Computed values

* uncovered amorphous InGaZnO4, band of the umbrella of CH3 bonded to Al (the lower in wavenumber of 2 such; one mode per cell) at the reacting site before the step AlMe2* → AlMe* + Me* (earlier: AlMe3 monomer dissociates at its bond to Me), in-plane cell area of 1.2 nm²: rev-vdW-DF2 (remark: not checked against measurements; one small patch, and a learned potential made the glass) infrared intensity per cell for polarization perpendicular to the surface 0.3 km/mol
* hydroxylated (101) face of α-cristobalite SiO2 with 4.9 OH nm⁻² present as single silanols, band of the Si-O stretch of OH bonded to Hf and Si (one mode per cell) at the reacting site after the step O-HfBr3* + H2O → O-HfBr2(OH)* + HBr (earlier: HfBr4 binds at O-H and loses Br as HBr), in-plane cell area of 1.6 nm²: r2SCAN+rVV10 (remark: not checked against measurements; the product may have lower forms) infrared intensity per cell for polarization perpendicular to the surface 29 km/mol
* bare Al(111), band of the bend of CH bonded to two C and Ru (mixed with the bend of CH bonded to two C; the 3rd highest in wavenumber of 6 such; 3 modes per cell) at the reacting site after the step RuCp2 → Ru(C5H5)* + C5H5*, 1.1 nm² cell: rev-vdW-DF2 (remark: not checked against measurements; the product may have lower forms) infrared intensity per cell for polarization perpendicular to the surface 0.1 km/mol
* bare Rh(111), band of the skeletal bend at N bonded to two C and two Rh (mixed with the skeletal bend at Rh bonded to N and 9 Rh; the lower in wavenumber of 2 such; one mode per cell) at the reacting site before the step NMe2* + H* → HNMe2 (earlier: HNMe2 dissociates at a bond to H), 1.0 nm² cell: r2SCAN+rVV10 (remark: not checked against measurements) infrared intensity per cell for polarization perpendicular to the surface 0.0 km/mol